HSE06 run on Gd16VSi7O40 (space group P1) finished: calculated electronic band gap E_g with SOC included = 3.06 eV